Computed values

## zinc blende gallium(III) arsenide, nearest-neighbor $\mathrm{H_{i}}$–$\mathrm{S_{As}}$ pair, total magnetic moment 0 μB for q = +2 and 1 μB for q = +1, metastable configuration at q = +2
DD-r2SCAN results
remark: one charge is never the lowest (negative U); the pair isn't bound at some charges; the carrier changes its orbital on the way; such barriers missed their lab check, and real ones can be far lower
Marcus barrier for conduction-band electron capture by the +2 charge state: 0.01 eV
ΔE$_{b}$ for hole capture, q = +1 (classical, from potential energy curves along the configuration coordinate): 0.04 eV
E$_{b}$ (Marcus), hole capture, q = +1: 0.02 eV

## amorphous gallium zinc oxide with an atomic Ga:Zn ratio of 1:5, O atom (bonded to 1 Ga and 3 Zn; 3.68 Å from the defect) at an O vacancy holding one H (charge +1; as H on metal; the missing O was bonded to 1 Ga and 3 Zn; nearest metals Ga at 1.7 Å, Zn at 2.0 Å, Zn at 2.3 Å, Zn at 2.4 Å and Zn at 3.4 Å)
r2SCAN results
remark: not checked against measurements; a learned potential made the glass; without the cell's charged background, about 0.2 eV higher per unit of positive charge; with the core hole its sign may differ
initial-state oxygen 1s core-electron binding energy minus its mean value in the film without defects: 0.53 eV
O 1s binding energy shift without final-state effects, relative to the same atom in the absence of the defect: 0.04 eV